Within DFT (PBEsol), AlMoW4 (No. 123) (remark: without LO-TO splitting) is found to have a maximum zone-center phonon frequency (no LO-TO splitting) of 313 cm⁻¹.
Cr3N (No. 182) (-1.5% (0001) biaxial strain) was studied in HSE06 hybrid DFT (remark: without LO-TO splitting), where its maximum zone-center phonon frequency (no LO-TO splitting) equals 697 cm⁻¹.